Computed values

Q: What does GFN1-xTB (tight binding) give for SiGe in Cm, no. 8 (biaxially strained by -1.6% in the (001) plane)?
A: The energy relative to the unstrained cell is 6.105 meV/atom and the mean in-plane stress, positive in tension is -2.700 GPa.

Task: estimate the GLLB-SC result for rutile TiO2 in P42/mnm (+2.4% uniaxial strain along [001]).
Answer: calculated smallest direct gap 3.696 eV
In experiments on unstrained TiO2 (rutile, P42/mnm), the smallest direct gap is 3.2 eV.